{"compound": "silanol-terminated SiO2 (α-cristobalite, (101) face) with 4.9 single ≡Si–OH sites per nm²", "system": "C atom (in C10H10LaO3; bonded to H, O and 2 C; one of 2 alike) of the adsorbed product of the step O-La(C5H5)2* + O3 → O-La(C5H5)(C5H5O3)* (earlier: LaCp3 binds at O-H and loses Cp as CpH), coverage 0.61 per nm²", "method": "HSE06 ΔSCF on r2SCAN+rVV10 geometries", "remark": "its lab check passed, but had no case like this; the product may have lower forms; less sure, as electrons probably drifted into a level that the hole pulls down", "core-level C 1s binding energy (from the vacuum level of the adsorbate-free surface, calibrated to one measured line) [eV]": 291.45}
{"compound": "bare Ru(0001)", "system": "C atom (bonded to 2 C and 2 Co) of intact adsorbed dicobalt hexacarbonyl tert-butylacetylene, coverage 0.63 per nm²", "method": "RPBE ΔSCF on r2SCAN+rVV10 geometries", "remark": "its lab check passed, but had no case like this; partly dissociated, with a bond stretched by over 18%", "core-level C 1s binding energy (from the Fermi level, calibrated to one measured line) [eV]": 283.33}
{"compound": "β-Si3N4(0001) with 6.0 NH2 and 6.0 NH per nm²", "system": "C atom (in C9H24N3Zr; bonded to 2 H, N and C; one of 3 alike) of the adsorbed product of the step N-H* + Zr(NEtMe)4 → N-Zr(NEtMe)3* + HNEtMe, coverage 0.67 per nm²", "method": "HSE06 ΔSCF on r2SCAN+rVV10 geometries", "remark": "its lab check passed, but had no case like this; the product may have lower forms", "core-level C 1s binding energy (from the vacuum level of the adsorbate-free surface, calibrated to one measured line) [eV]": 289.45}
{"compound": "clean hexagonal La2O3(0001)", "system": "C atom (bonded to 3 H and N; one of 8 alike) of intact adsorbed Hf(NMe2)4, coverage 0.83 per nm²", "method": "HSE06 ΔSCF on r2SCAN+rVV10 geometries", "remark": "its lab check passed, but had no case like this; a little less sure, as it converged slowly", "core-level C 1s binding energy (from the vacuum level of the adsorbate-free surface, calibrated to one measured line) [eV]": 290.12}
{"compound": "hydroxylated anatase TiO2 (001) facet with 4.7 singly coordinated OH groups per nm²", "system": "C atom (bonded to H and 2 C; one of 3 alike) of intact adsorbed pyridine, coverage 0.78 per nm²", "method": "PBEsol ΔSCF on r2SCAN+rVV10 geometries", "remark": "the real surface's full reconstruction is left out", "core-level C 1s binding energy (from the vacuum level of the adsorbate-free surface, calibrated to one measured line) [eV]": 290.68}
{"compound": "Si(110), with one H on each top Si atom", "system": "C atom (in C5H3F6O2; bonded to 3 F and C; one of 2 alike) of reacted hexafluoroacetylacetone (enol) (turned into C5H3F6O2 (with H from the slab, on Si)), coverage 0.80 per nm²", "method": "PBEsol ΔSCF on r2SCAN+rVV10 geometries", "remark": "its lab check passed, but had no case like this; other products may be lower", "core-level C 1s binding energy (from the vacuum level of the adsorbate-free surface, calibrated to one measured line) [eV]": 296.77}
{"compound": "amorphous HfO2 with a surface OH density of 6.7 nm⁻²", "system": "C atom (bonded to 3 H and B; one of 3 alike) of intact adsorbed BMe3, coverage 0.84 per nm²", "method": "r2SCAN ΔSCF on r2SCAN+rVV10 geometries", "remark": "its lab check passed, but had no case like this; one small patch, and a learned potential made the glass", "core-level C 1s binding energy (from the vacuum level of the adsorbate-free surface, calibrated to one measured line) [eV]": 287.46}
{"compound": "clean, dimerized Si0.5Ge0.5(100) with p(2x2) dimer buckling", "system": "C atom (bonded to 3 H and Al; one of 2 alike) of intact adsorbed AlMe2Cl, coverage 0.82 per nm²", "method": "PBEsol ΔSCF on r2SCAN+rVV10 geometries", "remark": "its lab check passed, but had no case like this; one random arrangement of the alloy; at best metastable, as a reacted form is lower", "core-level C 1s binding energy (from the vacuum level of the adsorbate-free surface, calibrated to one measured line) [eV]": 288.36}
{"compound": "amorphous Al2O3 with a surface OH density of 7.2 nm⁻²", "system": "C atom (in a molecule with no bond to the surface; bonded to H, 2 C and Ru; C-C 1.43 to 1.51 Å, C-Ru 2.24 Å; one of 2 alike) of intact adsorbed tricarbonyl(1,3-cyclohexadiene)ruthenium, coverage 0.90 per nm²", "method": "HSE06 ΔSCF on r2SCAN+rVV10 geometries", "remark": "its lab check passed, but had no case like this; one small patch, and a learned potential made the glass; the surface is metastable, as it has a lower form", "core-level C 1s binding energy (from the vacuum level of the adsorbate-free surface, calibrated to one measured line) [eV]": 289.91}
{"compound": "pristine NiSi(010) in the Pnma setting with b as the smallest lattice parameter", "system": "C atom (bonded to H and 2 C, and to Si of the surface) of intact adsorbed CoCp2, coverage 0.89 per nm²", "method": "PBEsol ΔSCF on r2SCAN+rVV10 geometries", "remark": "its lab check passed, but had no case like this; the thin slab distorts; the surface is metastable, as it has a lower form; partly dissociated, with a bond stretched by over 18%; a bond of the surface opens", "core-level C 1s binding energy (from the Fermi level, calibrated to one measured line) [eV]": 284.36}
{"compound": "Ir(111) surface with a 1/4 ML (2×2) oxygen overlayer in fcc hollow sites", "system": "C atom (bonded to 3 H and N; one of 4 alike) of intact adsorbed SiH2(NMe2)2, coverage 0.98 per nm²", "method": "RPBE ΔSCF on r2SCAN+rVV10 geometries", "remark": "its lab check passed, but had no case like this; at best metastable, as a reacted form is lower", "core-level C 1s binding energy (from the Fermi level, calibrated to one measured line) [eV]": 285.34}
{"compound": "TiN(111) with a complete O monolayer at the would-be N positions and 1/3 ML of H bound to O", "system": "C atom (bonded to 2 F, and to O and Ti of the surface) of intact adsorbed CF2, coverage 1.08 per nm²", "method": "PBEsol ΔSCF on r2SCAN+rVV10 geometries", "remark": "its lab check passed, but had no case like this; an idealized termination; at best metastable, as a reacted form is lower", "core-level C 1s binding energy (from the Fermi level, calibrated to one measured line) [eV]": 288.79}
{"compound": "clean (110) surface of tantalum", "system": "C atom (bonded to H, N and C, and to Ta of the surface; C-N 1.40 Å, C-C 1.43 Å, C-surface Ta 2.27 Å) of intact adsorbed pyridine, coverage 0.81 per nm²", "method": "r2SCAN ΔSCF on r2SCAN+rVV10 geometries", "remark": "its lab check passed, but had no case like this", "core-level C 1s binding energy (from the Fermi level, calibrated to one measured line) [eV]": 285.18}
{"compound": "clean (111) surface of aluminum", "system": "C atom (bonded to 2 H, N and C; one of 4 alike) of intact adsorbed Hf(NEtMe)4, coverage 0.69 per nm²", "method": "RPBE ΔSCF on r2SCAN+rVV10 geometries", "remark": "its lab check passed, but had no case like this", "core-level C 1s binding energy (from the Fermi level, calibrated to one measured line) [eV]": 286.01}